Computed values

rhombohedral Ni5Pt3 [R3m, rhombohedral], Ag(Ni) center (site 3 of 5), 20% Ag-doped | PBEsol | unit-cell edge length a 2.680 angstrom | lattice constant c 50.85 angstrom | mean dopant–neighbour distance over the 12 closest atoms 2.682 angstrom | relative change in volume per atom 5.406 %
Pd3Cu4 [R-3], Ag substituting for Cu (next to 8 Cu), 1 in 16 | HSE06 (remark: doubtful) | N(E) within ~0.4 eV of E_F 0.178 states/eV per atom
tetragonal ThZn4(100) surface [I4/mmm, tetragonal], 4.2 Å thick layer | PBEsol | E_vac − E_F 4.22 eV
hexagonal BaCuPt [P-6m2, hexagonal], Pt(Cu)^{0} center, relative to the pure elements, supercell of 24 atoms | r2SCAN | formation energy -0.81 eV
trigonal Fe2MnNi(11-20) surface [P3m1, trigonal], 3.7 Å thick layer | LDA | total magnetic moment per atom 2.57 μB/atom
monoclinic Ge3Pd2Sc2 [P2_1/m, monoclinic], Ge(Pd)^{0} center, relative to the pure elements, supercell of 28 atoms | HSE06 (remark: doubtful: it includes the strain energy of another functional's geometry) | formation energy 2.12 eV
rhombohedral Cu2O4Zn [R3m, rhombohedral], Va(O)^{0} center (site 1 of 4), relative to the pure elements, supercell of 28 atoms | GAM (remark: doubtful: it includes the strain energy of another functional's geometry) | formation energy -0.25 eV
MoPd5, (10-10) film, about 8 Å thick ({11-20} on the underlying hexagonal axes), with Pt for the outermost Pd | r2SCAN | N(E) within ~0.2 eV of E_F 1.057 states/eV per atom